Computed values

AlRuSc (#187)
functional: derived from our DFT code (r2SCAN), and from the RPA on the lowest face (on RPBE's orbitals, with r2SCAN's relaxation)
shear modulus–atomic spacing product normalised to the RPA surface energy γ_RPA: 4.96

B2 CdCa (#221)
functional: derived from VASP (r2SCAN), and from the RPA on the lowest face (on RPBE's orbitals, with r2SCAN's relaxation)
shear modulus–atomic spacing product normalised to the RPA surface energy γ_RPA: 8.23

OsSi (Pm-3m)
functional: derived from our DFT code (r2SCAN), and from the RPA on the lowest face (on RPBE's orbitals, with r2SCAN's relaxation)
shear modulus–atomic spacing product normalised to the RPA surface energy γ_RPA: 14.6

YTiNi (P4/nmm)
functional: derived from our DFT code (r2SCAN), and from the RPA on the lowest face (on RPBE's orbitals, with r2SCAN's relaxation)
shear modulus–atomic spacing product normalised to the RPA surface energy γ_RPA: 7.37

ZrCaSb (#139)
functional: derived from our DFT code (r2SCAN), and from the RPA on the lowest face (on RPBE's orbitals, with r2SCAN's relaxation)
shear modulus–atomic spacing product normalised to the RPA surface energy γ_RPA: 18.1

iron monosilicide (FeSi) (#221)
functional: derived from our DFT code (r2SCAN), and from the RPA on the lowest face (on RPBE's orbitals, with r2SCAN's relaxation)
shear modulus–atomic spacing product normalised to the RPA surface energy γ_RPA: 16.9

SmPd2Al3 (P6/mmm)
functional: derived from our DFT code (r2SCAN), and from the RPA on the lowest face (on RPBE's orbitals, with r2SCAN's relaxation)
shear modulus–atomic spacing product normalised to the RPA surface energy γ_RPA: 10.5

AlCo2Pr2 (#71)
functional: derived from our DFT code (PBEsol), and from the RPA on the lowest face (on RPBE's orbitals, with PBEsol's relaxation)
shear modulus–atomic spacing product normalised to the RPA surface energy γ_RPA: 4.87

Au2Sc (#139)
functional: derived from our DFT code (r2SCAN), and from the RPA on the lowest face (on RPBE's orbitals, with r2SCAN's relaxation)
shear modulus–atomic spacing product normalised to the RPA surface energy γ_RPA: 9.3

AuNiZr (#107)
functional: derived from our DFT code (r2SCAN), and from the RPA on the lowest face (on RPBE's orbitals, with r2SCAN's relaxation)
shear modulus–atomic spacing product normalised to the RPA surface energy γ_RPA: 8.0